{"compound": "PF3", "space_group": "Ama2, orthorhombic", "system": "(100) in-plane biaxial strain of -0.75%", "method": "LC-ωPBE", "calculated band gap [eV]": 13.1}